Simulation summary

monoclinic Mg₂₀Sb₁₃ (C2/m, No. 12) by r2SCAN+rVV10 → bulk modulus K 28 GPa
skutterudite As₃Co by r2SCAN+rVV10 → bulk modulus K 128 GPa; vs experiment: bulk modulus 101 GPa (skutterudite)
triclinic ordered K₀.₅Na₀.₅AgZnSiO₄ (P1, No. 1) by r2SCAN → bulk modulus K 92 GPa
inverse spinel Al₂MgO₄ (P4₁22, No. 91) by r2SCAN → bulk modulus K 213 GPa; vs experiment: Al2MgO4 (spinel, Fd-3m): bulk modulus 197.9 GPa (298 K, adiabatic)
Ti4Au6N3 (R-3m) by r2SCAN → bulk modulus K 184 GPa
monoclinic Cs₃Mo₂O₈ (C2/m, No. 12) by r2SCAN+U → bulk modulus K 24 GPa
trigonal Al₃BC (P3m1, No. 156) by r2SCAN → bulk modulus K 93 GPa
trigonal As₂Cu₂Zr (P3̄m1, No. 164) by r2SCAN → bulk modulus K 119 GPa
rhombohedral KMn₄Se₈ (R3̄m, No. 166) by r2SCAN → bulk modulus K 40 GPa
Ba2Ag(PO4)2 (C2/m) by r2SCAN → bulk modulus K 62 GPa
orthorhombic Fe₂GaO₁₂V₃ (Cmcm, No. 63) by r2SCAN+U → bulk modulus K 104 GPa
hexagonal Ga₂Zr (P6₃/mmc, No. 194) by r2SCAN → bulk modulus K 122 GPa
cubic N₁₆Nb₁₃ (Pm3̄n, No. 223) by r2SCAN → bulk modulus K 283 GPa
LiTlAgInS4 (I-4) by r2SCAN+rVV10 → bulk modulus K 48 GPa
rhombohedral LiMoO₂ (R3̄m, No. 166) by r2SCAN+U → bulk modulus K 101 GPa
triclinic MoNaSSe (P1̄, No. 2) by r2SCAN+rVV10 → bulk modulus K 79 GPa
trigonal Ba₃PtSe (P3m1, No. 156) by r2SCAN+rVV10 → bulk modulus K 22 GPa
rhombohedral Al₁₆Li₁₅O₃₂ (R3̄m, No. 166) by r2SCAN → bulk modulus K 150 GPa
B20 RuGe (P213) by r2SCAN → bulk modulus K 187 GPa
monoclinic Al₇O₉ (C2/m, No. 12) by r2SCAN → bulk modulus K 129 GPa
orthorhombic As₃Ni₂RhY₃ (Cmcm, No. 63) by r2SCAN → bulk modulus K 119 GPa
hexagonal CNb₃Si₃W₂ (P6₃/mcm, No. 193) by r2SCAN+rVV10 → bulk modulus K 249 GPa
rhombohedral Bi₃La₂Sr₂ (R3̄m, No. 166) by r2SCAN+rVV10 → bulk modulus K 23 GPa
trigonal Ac₂S₂Te (P3̄m1, No. 164) by r2SCAN+rVV10 → bulk modulus K 55 GPa